Computed values

crystal	symmetry	system	functional	remark	result
monoclinic barium scandium gold telluride BaScAuTe3	P21/m, No. 11	(010) slab, d_slab = 13.0 Å	HSEsol	-	ionization energy 5.07 eV
monoclinic Fe5Pt5Pd2 intermetallic	C2/m, No. 12	(100) slab, d_slab = 18.1 Å	r2SCAN meta-GGA	-	density of states within about 0.2 eV of the Fermi level 0.646 states/eV per atom; spin polarisation near the Fermi level -45.88 %; largest spin moment on one atom 3.344 μB
TiCoPtAl	I-4m2	-	HSE12s	doubtful: the average over energy may be far from the value at the Fermi level itself, and can even change the other way	density of states within about 0.4 eV of the Fermi level 0.107 states/eV per atom
orthorhombic Ru3CoMn2Ca3P6	F222, No. 22	-	PET-OMat-S (machine-learned potential)	-	bulk modulus 84 GPa
monoclinic barium silver bismuth selenide BaAgBiSe3	P21/m, No. 11	(010) slab, d_slab = 8.5 Å	r2SCAN meta-GGA	-	electron affinity 3.32 eV
orthorhombic GeO (germanium monoxide)	Pca21, No. 29	-	HSE06 hybrid DFT	-	mean electron effective mass 0.84 m_e
monoclinic Y6Sb5Se	C2/m, No. 12	(010) slab, d_slab = 6.4 Å	HSE03	-	theoretical band gap 0.00 eV
monoclinic Zn3Cd3S2Se4	Cm, No. 8	mercury atom occupying a zinc lattice site (site 2 of 3), on 1 of 9 sublattice sites	BEEF-vdW	-	theoretical widest gap near the Fermi level 0.944 eV; theoretical gap between filled and empty levels 0.944 eV